C15 LaNi2 (space group Fd-3m), (331) surface, no spin by DFT (r2SCAN) (remark: perhaps lowered by a distortion) => surface energy per unit area 1.07 J/m2
MgMn3Au2Te12 (space group P2/m) by DFT (r2SCAN) => enthalpy of formation -0.32 eV/atom
Dy₂O₂I (space group P3̄m1) by r2SCAN+rVV10 => enthalpy of formation -3.01 eV/atom
2H-CuInO₂(213̄0) surface by DFT (r2SCAN) => surface energy per unit area 1.01 J/m2